Computed values

- tetragonal Fe$_{2}$PtPdNi$_{2}$ (110) (P4/mmm, no. 123), thickness t = 11.1 Å: r2SCAN+rVV10 electronic DOS in a window of about ±0.2 eV centered on the Fermi energy 0.819 states/eV per atom, largest local spin magnetic moment μ$_{spin}$ 3.345 μ_B
- hexagonal Zr$_{6}$PdTe$_{2}$ (10$\bar{1}$0) (P$\bar{6}$2m, no. 189), thickness t = 13.3 Å: r2SCAN meta-GGA electronic DOS in a window of about ±0.2 eV centered on the Fermi energy 0.987 states/eV per atom